Computed values

PBEsol at r2SCAN's lattice run on wurtzite GaN (#186), Li_Ga-In_Ga associate, charge -2, Cs symmetry, local vibrational mode: the 2nd highest of 9, mostly of atoms other than the defect's Li (remark: may lie within the host's longitudinal optical band) finished: harmonic wavenumber = 734 cm-1
DFT (PBEsol) run on (101) facet of SiO2 (α-cristobalite) terminated by OCH3 at an areal density of 4.9 nm⁻², band of the Si-O stretch of O bonded to C and Si (mixed with the O-C stretch of CH3 bonded to O; motion of the slab's own bonds; 8 modes per cell), in-plane cell area of 1.6 nm² (remark: such values missed their lab check in r2SCAN+rVV10; less sure, as it couples to atoms that were held) finished: harmonic wavenumber (intensity-weighted mean) = 819 cm-1
HSE06 at r2SCAN's lattice run on B4 ZnO, S_O-N_O associate, charge -1, C1 symmetry, local vibrational mode: the 2nd highest of 4 (remark: its lab check passed, but had no case like this) finished: harmonic wavenumber = 652 cm-1
r2SCAN meta-GGA run on CuAu-I ordered In0.5Ga0.5As, Si_Ga, In and Ga in alternate (001) planes (the real alloy is mostly random), charge +1, D2d symmetry, local vibrational mode: the 2nd highest of 2 finished: harmonic wavenumber = 348 cm-1, harmonic wavenumber (64-site cell, one k-point) = 351 cm-1, harmonic wavenumber (³⁰Si in place of ²⁸Si at the defect's Si) = 339 cm-1
DFT (PBEsol) run on bare Ru(0001), band of the rock of CH2 bonded to C and two Ru (mixed with the twist of CH2 bonded to C and two Ru; wag of CH2 bonded to C and two Ru; the 2nd highest in wavenumber of 3 such; one mode per cell) at the reacting site after the step Et* → CH2=CH2* + H* (earlier: Et is adsorbed alone), 1.0 nm² cell (remark: such values missed their lab check in r2SCAN+rVV10; the product may have lower forms) finished: harmonic wavenumber = 758 cm-1
rev-vdW-DF2 run on hydroxylated cubic bixbyite Y2O3(111) at a bridging OH coverage of 3.1 per nm², band of the rock of CH3 bonded to Si (the highest in wavenumber of 3 such; 3 modes per cell) at the reacting site after the step O-H* + SiMe3(NMe2) → O-SiMe3* + HNMe2, in-plane cell area of 1.9 nm² (remark: such values missed their lab check in r2SCAN+rVV10; the product may have lower forms) finished: harmonic wavenumber (intensity-weighted mean) = 827 cm-1
rev-vdW-DF2 run on bare Rh(111), band of the antisymmetric Mo-O stretch of O bonded to Mo and Rh (one mode per cell) at the reacting site after the step MoO2Cl2 → MoO2Cl* + Cl*, 1.0 nm² cell (remark: such values missed their lab check in r2SCAN+rVV10; the product may have lower forms) finished: harmonic wavenumber = 773 cm-1
r2SCAN meta-GGA run on zinc-blende CdTe, H_i-H_i associate, charge 0, D2d symmetry, local vibrational mode: the 3rd highest of 5, mainly a rattling of the whole H2 molecule finished: harmonic wavenumber = 438 cm-1, harmonic wavenumber (64-site cell, one k-point) = 439 cm-1, harmonic wavenumber (D in place of H at both of the defect's H) = 311 cm-1